DFT results

formula  space group  case  theory  remark  result
splitting of the silicon–hydrogen bond of Si(SiH3)(SnH3)(OH)–H (a cluster mimicking SiGeSn) by the OH⁻ anion in water  -  associative pathway, 3 additional explicit waters, etchant concentration 1 mol/L  B3LYP-D4/C-PCM  this method missed its lab check  ΔG at 25 °C from the lower to the upper of the two points defining the ωB97M-V barrier 72.7 kJ mol⁻¹
aqueous equilibrium [TaF6]⁻ + F⁻ ⇌ [TaF7]²⁻  -  -  DLPNO-CCSD(T)/CBS//B3LYP-D4 plus ωB97M-V/SMD solvation with no outer waters  the same calculation in ωB97M-V/SMD missed its lab check; the method's mean absolute error on like measurements is 9.5 log units  log K for binding at 25 °C 8.2
zinc-blende GeSi  F-43m  C on Ge's site, ordered model, neutral  DFT-HSE06  -  C self-force constant (same in all directions) 13.5 eV/Å²
SnF4 (001) surface  -  reaction Sn(hfac)2* + 2 F* → Sn vacancy + SnF2(hfac)2(g) at a top Sn atom (originally bonded to 6 F), in-plane supercell area: 1.65 nm2  ωB97M-V//r²SCAN+rVV10  not checked against measurements  energy cost of releasing the etch product from the surface into the gas phase 3.22 eV
ligand redistribution WF6(g) + Al(CH3)3(g) → W(CH3)F5(g) + Al(CH3)2F(g)  -  -  r²SCAN-D4//ωB97X-D3(BJ)  not checked against measurements  molar reaction enthalpy ΔrH at T = 298 K -20.0 kJ mol⁻¹
dissociation of adsorbed MoOCl into adsorbed MoO and Cl on Mo(110)  -  -  harmonic transition-state theory on RPBE//rev-vdW-DF2  -  log10 kf(200 °C) in s⁻¹ 7.9; log10 kf(300 °C) in s⁻¹ 8.7; log10 kf(400 °C) in s⁻¹ 9.3; log10 of the reverse rate constant in s⁻¹ at 300 °C, per site at unit coverages 10.9
amorphous In-Ga-O with In:Ga = 1:5  -  Ga atom (neighbours O at 1.78, 1.81 and 1.81 Å; H at 1.88 Å; nearest metal In at 3.06 Å; 1.88 Å from the defect) at an O vacancy holding two H (charge +1; as H2; the missing O was bonded to 1 In and 2 Ga; nearest metals Ga at 1.9 Å, Ga at 2.2 Å, In at 2.4 Å, Ga at 3.3 Å and Ga at 3.6 Å)  LAK on r²SCAN geometries  not checked against measurements; a learned potential made the glass; the isotropic part lacks core polarization; this form is never the stable one in HSE06  A_iso(⁶⁹Ga) 186 MHz; smallest-magnitude principal value of the ⁶⁹Ga hyperfine tensor 161 MHz; ⁶⁹Ga hyperfine coupling Ayy (intermediate-magnitude principal value) 166 MHz; largest-magnitude principal component of the gallium-69 hyperfine interaction 233 MHz
a-Si3N4 with 4.3 NH2/nm² and 4.3 NH/nm²  -  reaction N-H* + MoO2Br2 → N-MoOBr2(OH)*, 1.16 nm² periodic slab model  r²SCAN+rVV10  this method missed its lab check on barriers; a lower path may exist; its edge-sharing tetrahedra may be unusually reactive; one patch of a glass that a learned potential made; the slab has a lower form  ΔE‡ (from the adsorbed state) 0.88 eV; ETS − E(separated reactants) -0.64 eV
NH2NH adsorbed on Ru(0001) precovered with 1.9 chd per nm²  -  1.59 nm² cell, chd: 1,3-cyclohexadiene  rev-vdW-DF2  -  d(N_ads–Ru_surf), shortest 2.12 Å; r(N–H) within the adsorbate 1.03 Å; N–N bond length in the adsorbate 1.45 Å
wurtzite AlN alloyed with Mg and Zr at 16.7% and 16.7% of the cation sites, respectively  -  stress-free, single Al32Mg8Zr8N48 special quasirandom structure, collective polarization reversal through the hexagonal-BN-like intermediate  r²SCAN+rVV10  -  transition-state volume per cation 21.90 Å^3; transition-state c/a ratio 1.295; theoretical band gap (at the transition state) 1.25 eV
wurtzite AlN  P63mc  Be on Al's site next to C on N's site, charge 0, C3v symmetry, atom: the defect's C, with 3 Al as neighbours  DFT-r2SCAN  -  largest eigenvalue of the on-site force-constant matrix (all other atoms held fixed) 23.0 eV/Å²; middle eigenvalue of the on-site force-constant matrix with all other atoms held fixed 22.9 eV/Å²; self-force constant along the softest principal axis with the rest of the lattice frozen 7.50 eV/Å²
short-circuited thin-film capacitor of (001)-oriented P4mm BaTiO3 contacted by the SrO planes of two SrRuO3(001) electrodes  -  17 cation planes thick, ending in TiO2, cubic perovskite SrRuO3 strained to fit the film, abrupt single-domain model, with Zr in place of all the outermost cations at its top interface  PBEsol on r²SCAN+rVV10 geometries  not checked against measurements  ΔE (Pup state minus P_down state) 0.01 J/m^2